Calculated properties

Within r2SCAN on a learned potential's paths, Ba vacancy hopping in ThCr2Si2-type Rh₂BaAs₂ (I4/mmm) (path: the easiest) is found to have a migration barrier of 1.37 eV.

Within RPA+ on r2SCAN's orbitals, K diffusing interstitially in hexagonal La₂O₃ (singly positive) (remark: this method missed its lab check) is found to have a hopping barrier within the (0 0 1) plane of 1.32 eV.

Within r2SCAN on a learned potential's paths, O migration by the vacancy mechanism in Sr2AlNbO6 (Fm-3m) (charge: -2, path: the easiest) is found to have a migration barrier of 0.83 eV.

Gd vacancy hopping in perovskite VGdO₃ (ion charge: 3, path: the easiest) was studied in r2SCAN+U on a learned potential's paths, where its migration barrier equals 2.88 eV.

C diffusing interstitially in garnet Al₅Y₃O₁₂ (doubly negative) was studied in RPA+ on HSE06's orbitals (remark: this method missed its lab check), where its Em (3D) equals 1.42 eV.

Within r2SCAN on a learned potential's paths, La vacancy hopping in IrLa₃O₇ (Cmcm) (ion charge: 3, path: the easiest) is found to have a migration barrier of 1.34 eV.

Mn diffusing interstitially in zinc blende BN (F-43m) (doubly positive, unpaired electrons: 1) was studied in HSE06 hybrid DFT (remark: If the spin changes on the way, to 3 unpaired electrons, the barrier in r2SCAN could be as low as 2.72 eV; If the spin changes on the way, to 3 unpaired electrons, the barrier in HSE06 could be as low as 2.59 eV), where its Em (3D) equals 2.96 eV.

Within RPA+ on HSE06's orbitals, vacancy-assisted diffusion of substitutional La on Ti sites in anatase TiO₂ (net charge -5) (remark: this method missed its lab check) is found to have an E_mig for diffusion along [1 0 0] of 2.27 eV.